Within rev-vdW-DF2, Sc(CH3CH(CH2)CH3)Cl2* + H* → ScCl2* + CH3CH(CH3)CH3* on the Al/Sc-terminated Al3Sc(111) surface (remark: the saddle is only one stage's, and another may be higher; DFT didn't follow the whole path) is found to have a transition-state Sc–C bond length for the bond being broken of 2.19 Å, a d(C–H) at the transition state for the incipient bond of 1.78 Å, a ν‡ (magnitude of the imaginary frequency, fixed slab) of 834 cm⁻¹, a Bader charge on the adsorbate in the transition state (net) of -0.71 e and a ΔE_ZPE‡ for the forward reaction of -0.03 eV.